Calculated properties

Task: estimate the SevenNet-0 (machine-learned potential) result for Co$_{2}$Ni$_{2}$GeSi$_{3}$ (#6).
Answer: bulk modulus B$_{0}$ 173 GPa

Q: What does PBEsol give for rock-salt GaP (Fm-3m)?
A: The bulk modulus B$_{0}$ is 97 GPa.
When GaP (zincblende, F-43m) is measured, the bulk modulus is 88.7 GPa.

Q: What does PBEsol give for RbSn₂AsBr₂ (P-6m2, #187)?
A: The bulk modulus B$_{0}$ is 31 GPa.

Task: estimate the PBE result for WO$_{3}$ (tungstia) (#129).
Answer: bulk modulus B$_{0}$ 156 GPa
Measurements on WO3 (P21/c) find a bulk modulus of 27 GPa.

Task: estimate the SevenNet-0 (machine-learned potential) result for scandium aluminum nitride (Sc$_{5}$AlN$_{6}$) (#12).
Answer: bulk modulus B$_{0}$ 196 GPa

Q: What does r2SCAN give for ZnGeN$_{2}$ (zinc germanium dinitride) (#160)?
A: The bulk modulus B$_{0}$ is 167 GPa.

Task: estimate the r2SCAN+rVV10 result for As (arsenic) (#221).
Answer: bulk modulus B$_{0}$ 89 GPa
As measured, As (R-3m) has a bulk modulus of 59 GPa.

Task: estimate the SevenNet-l3i5 (machine-learned potential) result for the Mn-Au-Zn compound Mn$_{3}$AuZn$_{4}$ (#65).
Answer: bulk modulus B$_{0}$ 92 GPa

Q: What does r2SCAN give for Nb (columbium)?
A: The bulk modulus B$_{0}$ is 174 GPa.
Measurements on it find a bulk modulus of 168 GPa (bcc, 293 K, adiabatic).

Q: What does PET-MAD-S 1.6 (machine-learned potential) give for CsCl-type TaMo (using the WMo cell parameters)?
A: The bulk modulus B$_{0}$ is 214 GPa.

Task: estimate the r2SCAN result for spinel cadmium aluminum selenide (using the CdCr$_{2}$Se$_{4}$ cell parameters).
Answer: bulk modulus B$_{0}$ 76 GPa
Measurements on unstrained CdAl2Se4 (tetragonal, chalcopyrite type, I-4) find a bulk modulus of 52.1 GPa (80 K, Birch-Murnaghan fit).

Q: What does PBEsol give for the Mg-Hg compound Mg$_{3}$Hg (#221) (using the Mg$_{3}$In cell parameters)?
A: The bulk modulus B$_{0}$ is 34 GPa.

Q: What does r2SCAN give for Ni (nickel)?
A: The bulk modulus B$_{0}$ is 218 GPa.
Experimentally, it has a bulk modulus of 176 GPa (polycrystal, annealed, commercial purity).

Task: estimate the PBEsol result for GaN (gallium mononitride).
Answer: bulk modulus B$_{0}$ 185 GPa
As measured, it has a bulk modulus of 210 GPa (wurtzite, Brillouin scattering).

Q: What does PET-OMat-S (machine-learned potential) give for Zr$_{3}$Si$_{3}$N$_{8}$ (#166)?
A: The bulk modulus B$_{0}$ is 220 GPa.

Task: estimate the PET-OMat-S (machine-learned potential) result for Y3Sc3InN7 (R3m).
Answer: bulk modulus B$_{0}$ 167 GPa

Q: What does r2SCAN give for Al$_{3}$P$_{2}$As (#44)?
A: The bulk modulus B$_{0}$ is 85 GPa.

Q: What does MACE-MPA-0 (machine-learned potential) give for Y$_{2}$GeSiO$_{7}$ (#8)?
A: The bulk modulus B$_{0}$ is 127 GPa.

Q: What does SevenNet-0 (machine-learned potential) give for sodium tantalum niobium oxide (Na$_{2}$TaNbO$_{6}$) (#146)?
A: The bulk modulus B$_{0}$ is 111 GPa.

Task: estimate the PET-OMAD-S (machine-learned potential) result for the Ti-Ta-W compound TiTaW$_{2}$ (#47).
Answer: bulk modulus B$_{0}$ 207 GPa

Task: estimate the rigid-ion Morse (force field) result for Mg$_{2}$GeSiO$_{6}$ (#146).
Answer: bulk modulus B$_{0}$ 194 GPa

Task: estimate the MACE-MPA-0 (machine-learned potential) result for iron lanthanum bismuth oxide (FeLa$_{2}$BiO$_{6}$) (#148).
Answer: bulk modulus B$_{0}$ 93 GPa

Task: estimate the MACE-MPA-0 (machine-learned potential) result for the Pt-Ag-In compound Pt$_{6}$AgIn (#123).
Answer: bulk modulus B$_{0}$ 182 GPa

Task: estimate the SevenNet-0 (machine-learned potential) result for ScAl3O6 (R-3).
Answer: bulk modulus B$_{0}$ 210 GPa